Simulation summary

## Co5Te6 (space group R-3, no. 148)
r²SCAN results
V/N: 18.7 Å³/atom

## In4AlAsSb4 (space group P1), Sn substituting for In (site 4 of 4), 1 in 12
r²SCAN results
a-axis lattice constant: 4.514 angstrom
b: 6.395 angstrom
lattice parameter c: 12.02 angstrom
mean dopant–neighbour distance over the 4 closest atoms: 2.867 angstrom
relative change in mean atomic volume: 1.172 %